First-principles data

Formula	Symmetry	Case	Method	Remark	Result
molybdenum-doped β-Ga₂O₃ (C2/m) at a doping level of 9.5×10²⁰ cm⁻³ (2.5% of the gallium sites)	-	periodic array of neutral dopants, site beside 6 O, at the undoped r2SCAN lattice, no spin-orbit coupling	LAK on r2SCAN geometries	not checked against measurements; one dopant per cell can't show mixed charge states	number of itinerant carriers in the host bands per dopant 0.00
gaseous triphenylbismuth (BiPh3)	-	C atom (bonded to H and 2 C; the 3rd highest in binding energy of 3 such; one of 6 alike), isolated molecule	r2SCAN ΔSCF on r2SCAN+rVV10 geometries	its lab check passed, but lacked some of these elements	C 1s binding energy (referenced to the vacuum level, calibrated to one measured line) 289.70 eV; C 1s core-level shift with respect to C bound to 4 H atoms in gaseous CH₄ -1.14 eV; initial-state contribution to the C 1s core-level shift relative to C bonded to 4 H in gas-phase CH₄ 0.69 eV; C 1s core-level shift minus its initial-state part, relative to C bonded to 4 H in gas-phase CH₄ -1.83 eV
thermal ALD of Ni2Si on Ni-terminated δ-Ni2Si(100) (axes b < a < c) from Ni(PF3)4, then Si2Cl6, then H2	-	doses: 10 Pa for 2 s then 100 Pa for 10 s then 100 Pa for 10 s, with 5 s purges	a mean-field microkinetic model on r2SCAN+rVV10//rev-vdW-DF2 (worse than guessing on published processes)	this model missed its lab check; growth from the precursor alone may be false; unlimited, CVD-like growth from an endless supply of gas	net growth per cycle (GPC) of Ni at 300 °C 0.78 atoms/nm²; net growth per cycle (GPC) of Si at 300 °C 0.52 atoms/nm²
InGaZnO₄ with an amorphous structure	-	O atom (bonded to 1 In, 2 Ga and 1 Zn; to 1 In and 2 Ga without the defect; 3.10 Å from the defect) at an O vacancy holding one H (charge -1; as H on metal; the missing O was bonded to 1 In and 2 Ga; nearest metals Ga at 1.5 Å, Zn at 1.6 Å, Zn at 2.3 Å, Ga at 2.5 Å and Ga at 3.0 Å)	r2SCAN meta-GGA	such values missed their lab check; a learned potential made the glass; metals trap two of the electrons, and in HSE06 such forms are almost never as stable as charge +1	¹⁷O quadrupole coupling constant (C_Q) 3.35 MHz; η_Q 0.43
As-substituted Si₃Ge (P-4m2, 2.08% of Si atoms replaced, dopant density 7.5×10²⁰ cm⁻³)	-	ordered alloy, periodic array of neutral dopants, site beside 2 Si and 2 Ge, at the undoped r2SCAN lattice, site symmetry mm2, no spin-orbit coupling	HSE06 on r2SCAN geometries	not checked against measurements; another form is close in energy, and other methods may prefer it; the sampled k-points may miss some valleys	Fermi level position above the CBM (pristine host, same electron density, compensating jellium) 0.409 eV
α-Al2O3	R-3c	Br on O's site, charge +1, no free-carrier scattering, averaged over directions	r2SCAN + T-matrix and Boltzmann transport	this method missed its lab check on dopants that give free carriers; the defect's scattering is probably a little low	κ_lat(300 K) at a defect concentration of 1×10¹⁷ cm⁻³ 39.5 W/(m K); lattice thermal conductivity κ_L (300 K, 1e18 defects/cm³) 39.3 W/(m K); lattice heat conductivity for 1 × 10¹⁹ defects per cubic centimeter at 300 K 37.7 W/(m K); lattice thermal conductivity κ_L (300 K, 1e20 defects/cm³) 28.7 W/(m K); phononic thermal conductivity at 300 K with 1 × 10²¹ defects per cubic centimetre 14.3 W/(m K)
HfO₂	#29	pair made of a Hf vacancy and an O vacancy, charge -1, spin 1/2, on the O site with 3 Hf at a mean 2.10 Å, about C1 symmetry, nucleus: Hf with 8 O at 2.05 to 2.71 Å, 2.71 Å from the atom with the most spin	HSE06 hybrid DFT	this charge is never the stable one; the electron may be partly the host's own; the isotropic part lacks core polarization	Hf-177 isotropic HFCC -8.09 MHz; ¹⁷⁷Hf dipolar HFC A_dip (A∥ = A_iso + 2A_dip) -0.40 MHz
reaction WHF₃(g) → WF₃(g) + H(g)	-	-	PBE0-D3(BJ)//ωB97X-D3(BJ)	not checked against measurements; a ground state's spin is unsure	bond strength (BDE, 0 K) 2.75 eV
the gas-phase dissociative electron attachment e⁻ + InClI2 → InClI + I⁻	-	-	r2SCAN-D4//ωB97X-D3(BJ)	not checked against measurements	reaction threshold energy from thermochemistry at 0 K -0.48 eV
diamond-structure Ge (Fd-3m) in which As replaces 1.85% of the atoms (N_As = 8.1×10²⁰ cm⁻³)	-	periodic array of neutral dopants, at the undoped r2SCAN lattice, no spin-orbit coupling, conduction band edge taken at L	HSE06 on r2SCAN geometries	not checked against measurements	energy of the Γ valley above the CBM (undoped) -0.035 eV; energy above the CBM of the electron valley 0.81 of the way from the zone center to X, without doping 0.318 eV; Δ-valley shift with respect to the CB edge due to doping (valley at 0.81 of Γ→X) 0.102 eV
Fe(SO₃)(H₂O)₅⁺ (aq)	-	octahedral, sextet, ligand bound by 1 O; ligand, in any protonation state: sulfite	ωB97M-V/SMD//B3LYP-D4 with no outer waters	-	WBI between Fe and the ligand's donor O 0.61; min. Fe–O(aqua) Wiberg bond order (WBO) 0.17; largest Fe–water Wiberg bond order 0.25
TiF₄* + AlCl₂* ⟶ AlCl₂F* + TiF₃* step at the Al-terminated γ-TiAl (110) slab	-	-	rev-vdW-DF2	this method puts whole depositions too far uphill	ΔE_r (each adsorbed species calculated separately) 0.47 eV
•Si≡O_3 centre near the Si(001)/SiO₂ interface (model 4)	-	3.8 Å into the amorphous SiO2 from interface 1	HSE06 hybrid DFT	one site in one model; one charge is only metastable; this method missed its lab check	+1/0 CTL with respect to the VBM of Si 1.26 eV; 0/-1 CTL with respect to the VBM of Si 2.09 eV
substitutional Ti on the Mo site with an adjacent H adatom in freestanding single-layer 2H-MoS₂	-	-	HSE06 hybrid DFT	the same atoms are lower as another defect; such sites, shapes and spins missed their lab check	Ti–S bond length to the nearest neighbor (q = +1) 2.38 Å; Bader (QTAIM) charge of the Ti atom, q = +1 1.70 e; H–S bond length to the nearest neighbor (q = +1) 1.35 Å; Δz of H above the outermost atomic plane (q = +1) 1.23 Å; Bader (QTAIM) charge of the H atom, q = +1 0.09 e; spin magnetic moment per supercell, charge state 0 1 Bohr magnetons
one W atom on free-standing pristine graphene, at 2% biaxial tension	-	-	rev-vdW-DF2 on r2SCAN+rVV10 geometries	the same calculation in r2SCAN+rVV10 missed its lab check	binding energy at the most stable site, relative to the free atom (positive = bound) 0.81 eV; E_TS − E_free atom for penetration through the sheet 3.68 eV
acid dissociation [NbO(C₂H₄NO₂)(OH)₂(H₂O)] ⇌ [NbO(C₂H₄NO₂)(OH)₃]⁻ + H⁺ in water	-	ligand, in any protonation state: glycinate	PBE0-D3(BJ)/SMD//B3LYP-D4 with no outer waters and a literature proton hydration energy	the same calculation in ωB97M-V/SMD missed its lab check; the method's mean absolute error on like measurements is 4.1 log units	ionisation constant pKa at 25 °C 9.8
monoclinic ZrO₂(1̄11), hydroxylated (4.5 bridging OH per nm²)	-	tricarbonyl(trimethylenemethane)ruthenium adsorbed on a full inhibitor layer of butylphosphonic acid (bound by BuPO3H2 + OH* → PC4H10O3* + H2O; 4.5 per nm²), 1.33 nm² cell	r2SCAN+rVV10	the reference layer relaxed to a lower form	closest-contact distance r_min from adsorbate H to inhibitor H 2.12 Å; height of the precursor's Ru relative to the undisturbed layer's topmost non-H atom 1.1 Å; net charge of the adsorbed molecule by Bader charge analysis 0.00 e
tetragonal Hf₀.₅Zr₀.₅O₂:Ge,Ti (P42/nmc, 6.25% Ge and 6.25% Ti relative to all cations)	-	stress-free, one quasi-random Hf14Zr14Ge2Ti2O64 cell	DFT (PBEsol)	not checked against measurements; the tetragonal cell is distorted, and is tetragonal only on average; the cell is held, and may deform if free	tr(ε_∞)/3 5.39
β-Si₃N₄	#176	substitutional As impurity at the N site, on the N site with 3 Si neighbours at a mean 1.73 Å, net spin 1 μB at charge +1 and 0 μB at charge 0, in a metastable form at charge 0	HSE06 hybrid DFT	one charge is never the lowest (negative U); such values missed their lab check	full width at half maximum of the emission band at 0 K for electron capture at charge +1 0.61 eV; spectral width of the emission at T = 0 K (h⁺ capture, initial q = 0) 0.58 eV
amorphous SiO₂ surface bearing 4.1 OH groups per nm²	-	reaction O-H* + Ru(EtCp)2 → O-Ru(EtCp)* + EtCpH (Ru(EtCp)2 = bis(ethylcyclopentadienyl)ruthenium) at a full inhibitor layer of 1,3-dimethylimidazol-2-ylidene (bound by IMe + H* → C5H9N2*; 0.7 per nm²), 1.45 nm² cell, gas at 10 Pa	transition-state theory on optB88-vdW//r2SCAN+rVV10	not checked against measurements; one patch of a glass that a learned potential made; the product can fall back, so it assumes a further step that takes 1 s; the slab has a lower form; with estimated vibrations	log10 of net reaction events per site per second at 150 °C, disregarding competing reactions -13.9; log10 of net reaction events per site per second at 250 °C, disregarding competing reactions -13.2; log10 of net reaction events per site per second at 350 °C, disregarding competing reactions -10.9
reaction Si2H6* → SiH3SiH2* + H* on Si-terminated CoSi2(111) precovered with 6.3 CH2CHCH2 per nm²	-	1.12 nm² cell	harmonic transition-state theory on optB88-vdW//rev-vdW-DF2	the same calculation in rev-vdW-DF2 missed its lab check on clean surfaces' barriers; the surface itself rearranges; the layer rearranges into a higher form than its reference, and a lower one may exist; the search may have missed a lower arrangement of the layer; the barrier may be too low, as DFT didn't follow the whole path; a lower path may have been missed	log10(k_rev/s⁻¹) at 300 °C, per site at unit coverages 3.2
Rh cluster of 2 atoms on the Si(111) surface, each top Si site bearing a single CH₃	-	lowest flat-lying form	r2SCAN+rVV10	a lower flat form between the capping groups may have been missed	minimum Rh-Rh interatomic distance in the cluster 2.28 Å; shortest interatomic distance to H in the surface 2.01 Å; Q_Bader of the cluster 0.01 e; Σm_Hirshfeld over the cluster atoms (spin only) 3.8 Bohr magnetons; adhesion energy relative to the free cluster frozen in its supported geometry (positive = bound) 0.63 eV
nickel vacancy defect at the (011)-oriented surface of MnP-type NiSi terminated by silicon atoms	-	ideal cut, lowest-energy termination	RPBE + transition-state theory with r2SCAN vibrations	the same calculation in r2SCAN missed its lab check on pure metals' adatoms; a lower path may exist; may not be converged with the cell's size	log₁₀(D_⊥ / cm² s⁻¹) of the defect at 300 °C, perpendicular to [100] -10.9; base-10 logarithm of the surface mass-transport coefficient δD in cm³ s⁻¹ across [100] at 100 °C, stoichiometric material -32.2; base-10 logarithm of the surface mass-transport coefficient δD in cm³ s⁻¹ across [100] at 300 °C, stoichiometric material -24.1; base-10 logarithm of the surface mass-transport coefficient δD in cm³ s⁻¹ across [100] at 400 °C, stoichiometric material -21.8
α-TeO₂	-	Na interstitial	DD-RSH-CAM	-	nearest-neighbor Na-O distance (charge state +1) 2.11 Å
zinc-blende GaAs	-	substitutional Be impurity at the Ga site, charge -1, no free-carrier scattering, 1e20 defects/cm³	r2SCAN + T-matrix and Boltzmann transport	this method missed its lab check on dopants that give free carriers	mean inverse phonon lifetime at 0.5 THz from the defect mass difference alone 0.0081 ns⁻¹; mean inverse phonon lifetime at 1 THz from the defect mass difference alone 0.14 ns⁻¹; mean inverse phonon lifetime at 1.5 THz from the defect mass difference alone 0.86 ns⁻¹; mean inverse phonon lifetime at 2 THz from the defect mass difference alone 4.7 ns⁻¹; mean inverse phonon lifetime at 3 THz from the defect mass difference alone 38 ns⁻¹; mean inverse phonon lifetime at 4 THz from the defect mass difference alone 12 ns⁻¹
1,2,4-triazole adsorbed on bare Cu2O(111)	-	coverage 0.81 per nm², intact	RPBE-D3//r2SCAN+rVV10	-	E_ad (negative values indicate attraction to the surface) -1.84 eV
ZrO₂ in the polar orthorhombic Pca2_1 structure with Al replacing 3.12% and Ga replacing 3.12% of the cations, charge-balanced by vacancies on 1.56% of the O sites	-	stress-free, one quasi-random Zr30AlGaO63 cell	DFT-LDA	-	tr(ε^S)/3 (static, relative) 28.8; static dielectric constant along the long a axis at fixed strain 21.8; static dielectric tensor component ε_22 at constant strain 27.6; static dielectric constant along the polar c axis at fixed strain 37.0
IrAl	Pm-3m	free-standing 0.21 nm thick (110) film, 1 atomic layer, 300 K, current along [1-10]	PBEsol on rescaled r2SCAN geometries	not checked against measurements	ballistic electrical conductance per unit width with a rigid -0.2 eV shift of the Fermi level 4.24 G₀/nm; ballistic electrical conductance per unit width with a rigid -0.1 eV shift of the Fermi level 4.20 G₀/nm; ballistic electrical conductance per unit width with a rigid +0.1 eV shift of the Fermi level 3.90 G₀/nm; ballistic electrical conductance per unit width with a rigid +0.2 eV shift of the Fermi level 3.80 G₀/nm
NiAs-type NiBi	P63/mmc	r2SCAN structure	r2SCAN with spin–orbit coupling + Boltzmann transport with a constant mean free path	the same calculation in r2SCAN missed its lab check	apparent charge-carrier density from the modulus of the mean Hall constant at 295 K 7.26 ×10²² cm⁻³; Hall mobility at 295 K divided by the mean free path in nm 0.855 cm² V⁻¹ s⁻¹
tungsten adatom on ruthenium (101̄0)	-	-	DFT (PBEsol)	-	energy change upon incorporation by exchange with a surface atom -0.559 eV
Ir self-diffusion along the Σ3 (111)[1-10] symmetric tilt grain boundary in fcc Ir	-	-	RPBE	the same calculation in r2SCAN missed its lab check	v_Ir migration energy, [11̄0] direction 2.09 eV; v_Ir migration energy, [112̄] direction 2.09 eV; iridium self-interstitial migration barrier, [11̄0] direction 0.18 eV; iridium self-interstitial migration barrier, [112̄] direction 0.18 eV
monoclinic (P21/c) Hf0.5Zr0.5O2 with La on 6.25% of the cation sites and compensating vacancies on 1.56% of the O sites	-	clamped to the polar phase's (001) plane at -2% biaxial strain, in its own lowest orientation, one quasi-random Hf15Zr15La2O63 cell	r2SCAN+rVV10	-	CN_eff(La) 5.9; average bond length of La 2.346 Å; CN_eff(Hf) 6.6; average bond length of Hf 2.111 Å; CN_eff(Zr) 6.5; average bond length of Zr 2.122 Å